compound & space group & theory & result \\
\hline
InAl4P3As2 & #119 & HSE06 & theoretical smallest direct gap 1.896 eV; Hill-averaged shear modulus GH 44.03 GPa; Young's modulus (Voigt–Reuss–Hill average) 111.7 GPa; second-order elastic constant C11 148.8 GPa; second-order elastic constant C12 33.60 GPa; second-order elastic constant C13 60.24 GPa \\
In3Ga2P5 & #44 & PBEsol & B0 73 GPa \\